Within PET-OMAD-S (machine-learned potential), trigonal ordered Cd$_{0.5}$Zn$_{0.5}$S$_{0.5}$Se$_{0.5}$ (P3m1, #156) is found to have an elastic constant C44 of 19.01 GPa.

A (110) slab of tetragonal Co1 Rh1 (P4/mmm, #123) (5.6 Å thick film) was studied in MACE-MPA-0 (machine-learned potential), where its surface energy equals 2.3 J/m².

Within GGA-PBEsol, a free-standing 2D crystal of ordered MoSeTe$_{0.25}$S$_{0.75}$ (remark: doubtful: the gap is so narrow that the bands may be crossed or inverted) is found to have a calculated band gap of 0.0 eV.

Within GGA-PBE, monoclinic Al1 C6 Hf4 Nb1 (C2, #5) is found to have a volume of 12 Å³ per atom.